Calculated properties

We ran RPBE at r2SCAN's lattice on a nearest-neighbor B_Si–Te_Si pair in Si (q = 0, point group Cs, approximately C_3v) and found that its mean bond length d_B–Si from the defect B to its 3 nearest Si atoms (64-atom host supercell, 1×1×1 k-mesh) is 2.068 Å.